Calculated properties

At the DFT-r2SCAN level, a Ga atom (bonded to 4 O; 3.56 Å from the defect) at interstitial H (charge +1; as a hydroxyl; nearest metals Ga at 2.4 Å, Ga at 2.5 Å, Ga at 2.6 Å, Ga at 2.8 Å and Ga at 3.1 Å) in amorphous InGaO_x (In/Ga = 1/5) (remark: not checked against measurements; a learned potential made the glass; includes a lasting rearrangement of the glass; without the cell's charged background, about 0.2 eV higher per unit of positive charge; with the core hole its sign may differ) shows an initial-state Ga 1s core-level shift (CLS) from the mean Ga binding energy in the defect-free film of -0.03 eV and an initial-state ΔBE(Ga 1s) vs. the same atom without the defect of 0.12 eV.

According to DFT-r2SCAN, a Ga atom (bonded to 4 O; 3.48 Å from the defect) at interstitial H (charge +1; as a hydroxyl; nearest metals Ga at 2.3 Å, Ga at 2.5 Å, Ga at 2.5 Å, Ga at 2.7 Å and Zn at 2.8 Å) in amorphous GaZnO_x (Ga/Zn = 2/1) (remark: not checked against measurements; a learned potential made the glass; includes a lasting rearrangement of the glass; without the cell's charged background, about 0.2 eV higher per unit of positive charge; with the core hole its sign may differ) has an initial-state Ga 1s core-level shift (CLS) from the mean Ga binding energy in the defect-free film of 0.19 eV and an initial-state ΔBE(Ga 1s) vs. the same atom without the defect of -0.01 eV.

According to DFT-r2SCAN, a Ga atom (bonded to 4 O; 3.61 Å from the defect) at an O vacancy with one H 3.8 Å away (charge -1; as H on metal; the missing O was bonded to 2 Ga and 1 Zn; the metals nearest to the vacant site are Zn at 1.7 Å, Ga at 1.8 Å, Zn at 2.1 Å, Zn at 2.4 Å and Zn at 2.8 Å) in amorphous GaZnO_x (Ga/Zn = 1/2) (remark: not checked against measurements; a learned potential made the glass; metals trap two of the electrons, and in HSE06 such forms are almost never as stable as charge +1; without the cell's charged background, about 0.2 eV higher per unit of positive charge; with the core hole its sign may differ) has an initial-state Ga 1s core-level shift (CLS) from the mean Ga binding energy in the defect-free film of -0.36 eV and an initial-state ΔBE(Ga 1s) vs. the same atom without the defect of -0.62 eV.